Computed values

| Crystal | Space group | Case | Method | Remark | Result |
|---|---|---|---|---|---|
| rhombohedral MgLa2GeO6 | R-3, rhombohedral | uniaxial strain ∥ [11-20]: +3%, transverse dimensions constant | DFT-LDA | - | theoretical band gap 4.3 eV |
| cubic Cs2CaGeCl6 | Fm-3m, cubic | - | DFT (PBEsol) | - | hole effective mass mh* harmonically averaged over directions 0.986 m0; isotropic shear modulus μ (Hill approximation) 15.01 GPa; E_Hill 38.41 GPa; elastic constant C11 62.95 GPa; elastic constant C12 12.09 GPa |
| Ni2PdGe | P4/mmm | - | N12 | - | volume per atom 12 Å³ per atom |
| hexagonal WH (tungsten monohydride) | P63/mmc, hexagonal | (0001) in-plane biaxial strain of -1.5% | HISS+SOC | - | volume per atom 8 Å³ per atom |
| tetragonal YCuOSe | P4/nmm, tetragonal | - | N12 | - | bulk modulus 86 GPa |
| Na2AgSb | Cmcm | - | r2SCAN meta-GGA | - | softest optical mode frequency at q = 0 (negative if unstable) 49.93 1/cm; mean phonon thermal conductivity κph at a temperature of 300 K 1.293 W/(m K); mean phonon thermal conductivity κph at 300 K, excluding phonon-isotope scattering 1.295 W/(m K) |
| rhombohedral ScI3 (scandium triiodide) | R-3, rhombohedral | (0001) in-plane biaxial strain of +3% | HSE06+D3 | - | theoretical minimum direct band gap 3.466 eV; strain-induced change in total energy 7.566 meV/atom; ⟨σ∥⟩ (tension positive) 0.994 GPa |
| cubic InZn2Sn intermetallic | Fm-3m, cubic | - | LAK | doubtful | Fermi-surface average of vF 9.942 10⁵ m/s |
| hexagonal titanium germanide (TiGe) | P63/mmc, hexagonal | - | DFT (PBEsol) | - | volume per atom 17 Å³ per atom |
| tetragonal In3BP4 | P-4m2, tetragonal | - | DFT (PBEsol) | - | formation energy from the elements 0.0 eV per atom |
| cubic dicalcium stannide | Fm-3m, cubic | - | r2SCAN meta-GGA | - | volume per atom 36 Å³ per atom |
| FrRb2TaO4 | I-42m | - | r2SCAN meta-GGA | - | volume per atom 24 Å³ per atom |